paraelectric LiNbO₃
functional: r²SCAN+rVV10
ρ_calc: 4.65 g/cm^3
energy relative to competing phases: 34 meV/atom
E_coh per atom: 6.17 eV atom⁻¹
experiment: LiNbO3 (trigonal, R3c): density 4.64 g/cm³ (X-ray density)

Ta₃Te₄S₂ [C2/m, No. 12]
functional: r2SCAN
ρ_calc: 7.75 g/cm^3
energy relative to competing phases: 24 meV/atom
E_coh per atom: 4.99 eV atom⁻¹
D(EF): 0.36 per eV per atom

BaZnIn [C2/m, No. 12]
functional: r²SCAN+rVV10
ρ_calc: 6.17 g/cm^3
energy relative to competing phases: 58 meV/atom
E_coh per atom: 2.60 eV atom⁻¹
D(EF): 0.78 per eV per atom

Y₃Mg₂Pd₃ [Cmcm, No. 63]
functional: r2SCAN
ρ_calc: 5.93 g/cm^3
energy relative to competing phases: 48 meV/atom
E_coh per atom: 4.21 eV atom⁻¹
D(EF): 0.74 per eV per atom

Ca₃Ni₆Ge₂ [Im3̄m, No. 229]
functional: r2SCAN
ρ_calc: 5.90 g/cm^3
energy relative to competing phases: 45 meV/atom
E_coh per atom: 4.14 eV atom⁻¹
D(EF): 0.58 per eV per atom

CaCuAs2 [Pnma]
functional: r2SCAN
ρ_calc: 5.28 g/cm^3
energy relative to competing phases: 28 meV/atom
E_coh per atom: 3.61 eV atom⁻¹
D(EF): 0.50 per eV per atom

Cu5Ge2 [Cmcm]
functional: r2SCAN
ρ_calc: 8.29 g/cm^3
energy relative to competing phases: 73 meV/atom
E_coh per atom: 3.82 eV atom⁻¹
D(EF): 0.34 per eV per atom

Ta₄Nb₂C₅ [C2/m, No. 12]
functional: LDA
ρ_calc: 12.58 g/cm^3
energy relative to competing phases: 4 meV/atom
D(EF): 0.33 per eV per atom

BaRh₆Si₄ [P6̄m2, No. 187]
functional: r2SCAN
ρ_calc: 8.67 g/cm^3
energy relative to competing phases: 35 meV/atom
E_coh per atom: 5.68 eV atom⁻¹
D(EF): 0.32 per eV per atom

CuAlSnS₄ [Imma, No. 74]
functional: r2SCAN
ρ_calc: 4.22 g/cm^3
energy relative to competing phases: -3 meV/atom
E_coh per atom: 3.98 eV atom⁻¹
experiment: CuAlSnS4 (α, cubic): density 4.08 g/cm³ (direct density measurement)

Cs8Hg7TcH8F48 [Cm]
functional: r2SCAN
ρ_calc: 4.88 g/cm^3
energy relative to competing phases: 19 meV/atom
E_coh per atom: 2.87 eV atom⁻¹
D(EF): 0.24 per eV per atom

Sr₈Cu₃In₄N₅ [Immm, No. 71]
functional: r2SCAN
ρ_calc: 5.26 g/cm^3
energy relative to competing phases: -8 meV/atom
E_coh per atom: 3.61 eV atom⁻¹
D(EF): 0.15 per eV per atom
experiment: density 5.26 g/cm³ (orthorhombic, single crystal, calculated from X-ray cell)

Sr₂MnMoO₆ [P2₁/c, No. 14]
functional: r²SCAN+U
ρ_calc: 5.46 g/cm^3
energy relative to competing phases: -14 meV/atom
experiment: Sr2MnMoO6 ((NH4)3FeF6 type, Fm-3m): density 5.516 g/cm³ (X-ray density)

Li₂CdGeS₄ [Pmn2₁, No. 31]
functional: r²SCAN+rVV10
ρ_calc: 3.24 g/cm^3
energy relative to competing phases: -11 meV/atom
E_coh per atom: 3.61 eV atom⁻¹

MnFe₃Ni₆ [P2₁/m, No. 11]
functional: r2SCAN
ρ_calc: 8.50 g/cm^3
energy relative to competing phases: 25 meV/atom
E_coh per atom: 4.64 eV atom⁻¹
D(EF): 0.53 per eV per atom

ZnTiN₂ [P3m1, No. 156]
functional: r2SCAN
ρ_calc: 5.54 g/cm^3
energy relative to competing phases: 44 meV/atom
E_coh per atom: 4.95 eV atom⁻¹